At the r²SCAN+rVV10 level, NpNCl (R-3m, no. 166) shows a spin splitting between the valence band edges of 1.22 eV and an onset of opposite-spin states above the bottom of the conduction band of 0.57 eV.
At the HSE06 + SOC level, CB electrons in orthorhombic CaF2 shows an absolute Seebeck coefficient S(T = 900 K) at doping level N = 1e+18 cm⁻³ of -560 μV/K, an absolute Seebeck coefficient S(T = 900 K) at doping level N = 1e+19 cm⁻³ of -362 μV/K, an absolute Seebeck coefficient S(T = 900 K) at doping level N = 1e+20 cm⁻³ of -178 μV/K and an absolute Seebeck coefficient S(T = 900 K) at doping level N = 1e+21 cm⁻³ of -72 μV/K.
According to r²SCAN, Ca2YIrO6 (P2_1/c, no. 14) has a principal component of the electric field gradient at the iridium site of 16.5 ×10²¹ V/m², an EFG asymmetry (Ir) of 0.45, a magnitude of e²qQ/h at the Ir site of 325 MHz and a highest nuclear quadrupole resonance frequency of iridium of 168 MHz.
According to r²SCAN, Sr2CrN3 (Cmcm, no. 63) has a Weiss constant θ of -20 K.
At the r²SCAN with HSE06 band edges level, V on Ca's site in CaV2O6 (C2/m) (in the growth that favours it most) shows a defect formation energy at mid-gap of -0.11 eV.
At the HSE level, a Sb vacancy (V_{Sb}) in RuSbS (P2_1/c, no. 14) (remark: further charges may be stable) shows an E(2+/+) - E_VBM of 0.24 eV, an E_CBM - E(2+/+) of 1.30 eV, an E(+/−) - E_VBM of 0.50 eV, an E_CBM - E(+/−) of 1.04 eV, an E(−/2−) - E_VBM of 1.13 eV and an E_CBM - E(−/2−) of 0.42 eV.
According to r²SCAN with HSE06 band edges, a Cl-on-O substitution (Cl_{O}) in CuNb13O33 (C2/m, no. 12) (Wyckoff position 4i (0.2, 0, 0.53), at the chemical potential limit that most favours the defect) (remark: further charges may be stable; By its imaginary polar vibration the perfect crystal would distort at 0 K, and these numbers are for the undistorted form) has a defect formation energy at mid-gap of 1.53 eV.
At the r²SCAN level, Y3Ga5O12 (Ia-3d) (at 600 K) shows a median phonon MFP for thermal transport of 50 nm, a median group speed of heat-conducting phonon modes of 3.7 km/s and a median relaxation time of heat-carrying phonons of 14 ps.
At the r²SCAN level, Sc3Ir2In3 (P-62m, no. 189) shows a magnitude of e²qQ/h at the Ir site of 338 MHz and a highest nuclear quadrupole resonance frequency of iridium of 169 MHz.
At the r²SCAN + SOC level, V2Co3Pt4 (C2/m, no. 12) shows a MAE density of 0.70 MJ/m³, a magnetic anisotropy energy (MAE) of 0.11 meV per magnetic atom, a magnetocrystalline anisotropy field μ₀H_A of 4.1 T, a magnetic hardness parameter √(K/(μ₀M_s²)) of 2.21 and a BH_max limit of 36 kJ/m³.
According to HSE06 + SOC, hole-type charge carriers in Ag2MgO4 (I4_1/a, no. 88) has an absolute Seebeck coefficient S(T = 600 K) at doping level N = 1e+18 cm⁻³ of 828 μV/K, an absolute Seebeck coefficient S(T = 600 K) at doping level N = 1e+19 cm⁻³ of 629 μV/K, an absolute Seebeck coefficient S(T = 600 K) at doping level N = 1e+20 cm⁻³ of 432 μV/K and an absolute Seebeck coefficient S(T = 600 K) at doping level N = 1e+21 cm⁻³ of 243 μV/K.
According to r²SCAN+U, PbCo(PO4)2 (C2/m, no. 12) has a P–O nearest-neighbor distance of 1.49 Å, a Co–O nearest-neighbor distance of 1.97 Å and a Pb–O nearest-neighbor distance of 2.13 Å.
According to r²SCAN with HSE06 band edges, Hf on the Ba site (Hf_{Ba}) in BaHfN2 (P4/nmm, no. 129) (growth conditions giving the lowest defect formation energy) (remark: further charges may be stable) has a defect formation energy ΔHD,q (q = +2, EF = EV) of -1.22 eV and a defect formation energy ΔHD,q (q = +1, EF = EV) of 0.74 eV.
According to r²SCAN, indium phosphide covered by Ti0.9P0.1O2.05 (remark: a learned potential made the glass; this method failed its lab check) has a density of the dielectric of 2.857 g/cc and an optical dielectric constant of the insulator of 3.856.
At the r²SCAN level, CaAuGa (P-6m2, no. 187) shows a luminous transmittance of a 10 nm thick film of 48 %.
At the r²SCAN level, Au-197 Mossbauer data on Cs4AgAuF (P2_1/m, no. 11) shows a ΔEQ(Au) of -0.43 mm/s, a principal component of the electric field gradient at the gold site of -3.80 ×10²¹ V/m² and an EFG asymmetry (Au) of 0.68.
At the r²SCAN level, V4WMn5 (P4/mmm) (remark: may be wrong, to judge by measurements) shows a spin-wave stiffness coefficient of 6350 meV Å² and an exchange stiffness of 48 pJ/m.
According to r²SCAN+rVV10, BaAu2SnS4 (C222_1, no. 20) has a principal component of the electric field gradient at the gold site of -46.9 ×10²¹ V/m² and an EFG asymmetry (Au) of 0.15.
At the r²SCAN level, AgAlSiS4 (I-4, no. 82) shows an rms vibrational amplitude of silver along a single axis at T = 298 K of 0.148 Å, an rms vibrational amplitude of aluminum along a single axis at T = 298 K of 0.098 Å, an rms vibrational amplitude of silicon along a single axis at T = 298 K of 0.095 Å and an rms vibrational amplitude of sulfur along a single axis at T = 298 K of 0.109 Å.
At the r²SCAN with HSE06 band edges level, a F-on-O substitution (F_{O}) in cotunnite HfO2 (4c position, (x, y, z) = (0.48, 0.25, 0.84)) (remark: further charges may be stable) shows an E(+/0) - E_VBM of 4.96 eV.
According to r²SCAN with HSE06 band edges, a Hf-on-In substitution (Hf_{In}) in InF3 (R-3c, no. 167) (growth conditions giving the lowest defect formation energy) (remark: further charges may be stable) has a defect formation energy at mid-gap of -2.10 eV.
At the r²SCAN + SOC level, MnFe6Ge6 (P6/mmm, no. 191) shows a Mn orbital magnetic moment (spin quantization axis along c) of 0.022 Bohr magnetons, a Fe orbital magnetic moment (spin quantization axis along c) of 0.056 Bohr magnetons, a mL(Mn) with spins along the a direction of 0.022 Bohr magnetons and a mL(Fe) with spins along the a direction of 0.050 Bohr magnetons.
At the r²SCAN + SOC level, Fe3GaC (R-3m, no. 166) shows a MAE density of 0.88 MJ/m³ and a magnetic anisotropy energy (MAE) of 0.10 meV per magnetic atom.
At the r²SCAN level, Ba4Fe3O10 (I4/mmm, no. 139) shows a MFA critical temperature Tc of 609 K, a Weiss constant θ of 584 K and a magnon energy bandwidth of 187 meV.
According to HSE06 + SOC, CB electrons in Bi3SbTe6 (R-3m, no. 166) has an absolute Seebeck coefficient S(T = 900 K) at doping level N = 1e+18 cm⁻³ of 8 μV/K and an absolute Seebeck coefficient S(T = 900 K) at doping level N = 1e+19 cm⁻³ of -19 μV/K.
According to r²SCAN+U shifted to the HSE06 gap, Na3Co2PdO6 (C2, no. 5) has a RI (λ = 589 nm, ⊥ ab plane) of 2.23, a RI at 589 nm (vibration direction 4° from a) of 2.70 and a principal refractive index at 589 nm approximately along b* of 2.70.
According to r²SCAN shifted to the HSE06 gap + SOC, Pa(SO4)2I (P-3m1, no. 164) has a n(589 nm) of 1.96.
According to HSE, a complex of a Ca-on-La substitution and a Sr-on-La substitution (Ca_{La}–Sr_{La}) in rhombohedral perovskite LaAlO3 (remark: the host may rearrange around Ca_La–Sr_La(0)) has a metastable E(0/−) - E_VBM of 0.80 eV and a metastable E_CBM - E(0/−) of 4.67 eV.
According to HSE, Ra2MgRuO6 (Fm-3m) has a calculated band gap of 0.92 eV.
According to HSE06 + SOC, CdAl4P4Se (R3m, no. 160) has a Seebeck coefficient α at 900 K without doping of -698 μV/K.
According to r²SCAN, Ir-193 Mossbauer data on NbFeIrAl (F-43m, no. 216) has a ΔEQ(Ir) of -0.24 mm/s, a principal component of the electric field gradient at the iridium site of -1.54 ×10²¹ V/m² and an EFG asymmetry (Ir) of 0.00.
At the r²SCAN level, 4H-SiC covered by Ti0.7Ga0.3O1.85 (remark: a learned potential made the glass) shows a density of the dielectric of 3.751 g/cc and an optical dielectric constant of the insulator of 4.312.